formula & case & method & remark & Zn 2p XPS binding energy shift vs. the mean over Zn atoms in the defect-free film [eV] \\
\hline
low-density amorphous structure of InGaZnO4 at 4.75 grams per cubic centimetre & Zn atom (neighbours O at 1.83, 1.88 and 1.88 Å; nearest metal Zn at 2.95 Å; 2.43 Å from the defect) at an O vacancy (charge +2; the missing O was bonded to 2 In and 1 Zn; nearest metals Zn at 2.4 Å, Zn at 2.8 Å, In at 2.9 Å, Ga at 3.9 Å and Zn at 4.0 Å) & r2SCAN ΔSCF & not checked against measurements; a learned potential made the glass; includes a lasting rearrangement of the glass; without the cell's charged background, about 0.2 eV higher per unit of positive charge & 0.73 \\